DFT results

compound; symmetry; system; method; remark; work function [eV]
Ir4Al; I4/m; (110) surface, 8.5 Å film; LDA; -; 5.53
Al2Ba3Ge4(010) slab; C2/m; 8.7 Å film; TASK; -; 2.67
Pd2LaMg2(100) slab; I4/mmm; 4.1 Å film; optB88-vdW; -; 3.49
CoNi4; I4/m; (001) surface, 3.5 Å film; r2SCAN; -; 4.95
Ru5Nb2Ti3(110) slab; P4/mmm; 6.5 Å film; r2SCAN; -; 4.58
Ti2HfN2(100) slab; Immm; 7.7 Å film; r2SCAN; -; 3.29
NbRuO4(110) slab; I41md; 4.8 Å film; PBEsol; doubtful; 6.43
GaZnMn4C2(11-20) slab; P-6m2; 7.1 Å film; BEEF-vdW; -; 4.45